Simulation summary

1. amorphous Ga-Zn oxide (Ga:Zn = 1:5), Zn atom (bonded to 4 O; 3.19 Å from the defect) at interstitial H (charge +1; as a hydroxyl; nearest metals Zn at 2.4 Å, Zn at 2.5 Å, Zn at 2.5 Å, Zn at 2.6 Å and Zn at 2.8 Å): DFT-r2SCAN (remark: such values missed their lab check; a learned potential made the glass; includes a lasting rearrangement of the glass) quadrupole coupling C_Q of ⁶⁷Zn 22.3 MHz, field-gradient asymmetry η 0.51
2. Ga-Zn-O in the amorphous phase (Ga:Zn at. ratio 2:1), Zn atom (bonded to 4 O; 3.46 Å from the defect) at interstitial H (charge -1; as a hydroxyl; nearest metals Zn at 2.3 Å, Ga at 2.5 Å, Ga at 3.1 Å, Zn at 3.4 Å and Ga at 3.4 Å): LAK on r2SCAN geometries (remark: such values missed their lab check; a learned potential made the glass; metals trap two of the electrons) quadrupole coupling C_Q of ⁶⁷Zn 12.4 MHz
3. amorphous mixed oxide of indium, gallium and zinc in the atomic proportions 1:3:2, Zn atom (bonded to 4 O at 1.88 to 2.04 Å), quenched, defect-free, sample ID 8: LAK on r2SCAN geometries (remark: such values missed their lab check; a learned potential made the glass) quadrupole coupling C_Q of ⁶⁷Zn -24.6 MHz
4. Ga-Zn-O in the amorphous phase (Ga:Zn at. ratio 1:2), Zn atom (bonded to 4 O; 3.95 Å from the defect) at interstitial H (charge -1; as H on metal; nearest metals Zn at 1.7 Å, Zn at 1.8 Å, Zn at 2.7 Å, Zn at 3.0 Å and Zn at 3.3 Å): LAK on r2SCAN geometries (remark: such values missed their lab check; a learned potential made the glass; usually not the lowest form at this charge; includes a lasting rearrangement of the glass) quadrupole coupling C_Q of ⁶⁷Zn -37.3 MHz
5. In-Zn-O in the amorphous phase (In:Zn at. ratio 1:3), Zn atom (bonded to 4 O; 3.63 Å from the defect) at an O vacancy holding one H (charge -1; as H on metal; the missing O was bonded to 2 In and 2 Zn; nearest metals Zn at 2.1 Å, In at 2.2 Å, In at 2.3 Å, Zn at 2.8 Å and Zn at 3.0 Å): LAK on r2SCAN geometries (remark: such values missed their lab check; a learned potential made the glass; it may ionize in a larger cell; metals trap two of the electrons, and in HSE06 such forms are almost never as stable as charge +1) quadrupole coupling C_Q of ⁶⁷Zn 22.8 MHz
6. amorphous mixed oxide of indium, gallium and zinc in the atomic proportions 3:1:1, Zn atom (bonded to 4 O; 2.51 Å from the defect) at an O vacancy (charge 0; the missing O was bonded to 2 In and 2 Zn; nearest metals In at 1.6 Å, In at 1.8 Å, Zn at 2.3 Å, Zn at 2.5 Å and Zn at 3.2 Å): LAK on r2SCAN geometries (remark: such values missed their lab check; a learned potential made the glass; includes a lasting rearrangement of the glass) quadrupole coupling C_Q of ⁶⁷Zn 26.7 MHz
7. amorphous mixed oxide of indium, gallium and zinc in the atomic proportions 2:1:3, Zn atom (bonded to 4 O; 3.67 Å from the defect) at an O vacancy holding one H (charge +1; as H on metal; the missing O was bonded to 1 In, 1 Ga and 2 Zn; nearest metals Zn at 1.8 Å, Zn at 1.9 Å, In at 2.2 Å, Ga at 2.3 Å and Zn at 3.4 Å): DFT-r2SCAN (remark: such values missed their lab check; a learned potential made the glass) quadrupole coupling C_Q of ⁶⁷Zn -29.5 MHz, field-gradient asymmetry η 0.59
8. In-Zn-O in the amorphous phase (In:Zn at. ratio 1:5), Zn atom (bonded to 4 O; 3.64 Å from the defect) at an O vacancy (charge 0; the missing O was bonded to 1 In and 3 Zn; nearest metals Zn at 1.5 Å, Zn at 2.0 Å, Zn at 2.4 Å, In at 2.5 Å and Zn at 3.1 Å): LAK on r2SCAN geometries (remark: such values missed their lab check; a learned potential made the glass) quadrupole coupling C_Q of ⁶⁷Zn 20.1 MHz